At the ωB97M-V without VV10//ωB97X-D3(BJ) level, gaseous MoFCl3 (name: trichlorofluoromolybdenum) (remark: not checked against measurements) shows a mean static electronic polarizability of 12.7 Å³.